{"formula": "amorphous oxide with a metal composition of In:Ga:Zn = 5:1:3", "case": "hydroxyl's O at interstitial H (charge +1)", "xc": "r2SCAN with half a core hole", "remark": "such values missed their lab check; a learned potential made the glass; some sites aren't minima in HSE06; some sites include a lasting rearrangement of the glass", "E_onset(defect) − E_onset(defect-free) for the O K edge of the same atom, averaged over 16 sites [eV]": 2.04, "shift of the O K-edge absorption threshold with respect to the same atom in the absence of the defect, minimum across 16 sites [eV]": 1.36, "displacement of the oxygen K-edge absorption threshold energy from the same atom's defect-free value, maximum over 16 sites [eV]": 2.50, "site-to-site variation in the shift of the oxygen K-edge onset (1σ, 16 sites) [eV]": 0.33, "O K-edge XAS onset shift vs. the same atom without the defect (mean of the 6 sites with 2 In and 1 Zn nearest neighbors) [eV]": 2.13, "shift of the onset of the O K-edge absorption (relative to the same atom without the defect, mean over the 5 sites where it's bonded to 3 In) [eV]": 1.88}
{"formula": "AlH₃Br* on Al/Sc-terminated Al₃Sc(111)", "xc": "optB88-vdW//rev-vdW-DF2", "remark": "the same calculation in rev-vdW-DF2 missed its lab check; some starts fell apart, so it may be short-lived", "ΔEf (vs. Al(s), HBr(g), H₂(g)) [eV]": -2.15}